ordered In1.5Ga0.5O3 (space group Ia-3, #206) | the Wannier-Mott model (on r2SCAN's masses and permittivity) (remark: by the Wannier-Mott model) | calculated exciton binding energy included in the optical gap 0.15 eV
BaHfN2 (space group P4/nmm) | the Wannier-Mott model (on r2SCAN's masses and permittivity) (remark: by the Wannier-Mott model) | calculated exciton binding energy included in the optical gap 0.06 eV